α-Al2O3 [R-3c], Ga on Al's site next to Mg on Al's site, charge 0, spin 1/2, about C1 symmetry, nucleus: Al with 6 O at 1.83 to 2.00 Å, 1.95 Å from the atom with the most spin / HSE06 (remark: the isotropic part lacks core polarization) / isotropic ²⁷Al HFCC -13.5 MHz / b(²⁷Al) = (A_∥ − A_iso)/2 0.89 MHz
bare Ru(0001), ordered monolayer of the phosphonic acid C7H9O3P (R-PO(OH)2 → RPO3H* + ½ H2, R = benzyl), 3.17 molecules per nm², 1 per cell / optB88-vdW on rev-vdW-DF2 geometries (remark: not checked against measurements; noisy by about 0.05 eV) / work function Φ of the uncoated substrate 5.32 eV
Ni1 Si1 [Pnma, #62], vacancy-mediated scandium diffusion, on Ni's site, paired with a vacancy of Ni, axes b < a < c, rich limits set by the pure elements or spontaneous vacancies, ignoring other compounds / r²SCAN (remark: this method missed its lab check; an upper bound; diffusion in real samples may be far faster) / Ni-rich activation energy for diffusion via equilibrium vacancies 3.47 eV / Si-rich activation energy for diffusion via equilibrium vacancies 2.52 eV
Cl/TaSi2(10-12) (adatom, Si-terminated surface, preadsorbed N(CH3)2 at 3.9 nm⁻²), 1.53 nm² cell / rev-vdW-DF2 (remark: this method missed its lab check on clean surfaces) / adsorption energy E_ads (negative = bound) -3.48 eV / adsorption energy penalty vs. the clean surface (positive = weaker binding) 0.14 eV
solid Sc(C11H20NO2)3 (C11H20NO2 has SMILES COCCN=C(C)C=C([O-])C(C)(C)C), molecular crystal, space group P-1, 2 formula units per primitive cell, hypothetical packing copied from the Er analogue / rev-vdW-DF2 / average length of the Sc–O bonds 2.163 Å / average length of the Sc–N bonds 2.368 Å / shortest intermolecular carbon–hydrogen contact distance 2.71 Å / shortest intermolecular H···H distance 2.14 Å / shortest intermolecular oxygen–hydrogen contact distance 2.63 Å
polar orthorhombic (Pca21) ZrO2 with Ti on 12.5% of the cation sites, clamped to the polar phase's (001) plane at 0% biaxial strain, in its own lowest orientation, one quasi-random Zr28Ti4O64 cell / r²SCAN (remark: not checked against measurements) / energy above the polar Pca2_1 film 0.0 meV per formula unit
gallium zinc oxide (amorphous, 2 Ga per 1 Zn), O atom (bonded to 3 Ga; 3.03 Å from the defect) at an O vacancy holding one H (charge +1; as H on metal; the missing O was bonded to 2 Ga and 2 Zn; nearest metals Ga at 2.2 Å, Zn at 2.4 Å, Ga at 2.4 Å, Zn at 2.6 Å and Ga at 3.5 Å) / LAK on r2SCAN geometries (remark: such values missed their lab check; a learned potential made the glass) / ¹⁷O C_Q 5.97 MHz
hexagonal La2O3, Ni(La), charge -1, spin 1, about C3v symmetry, nucleus: Ni with 4 O at 2.00 to 2.03 Å, part of the defect and with the most spin / DD-PBE0 on HSE06 geometries (remark: transition-metal guests' couplings missed their lab check; much of the isotropic part may be the PAW potential's error; the orbital term is left out, and may be large) / isotropic ⁶¹Ni hyperfine interaction 48.1 MHz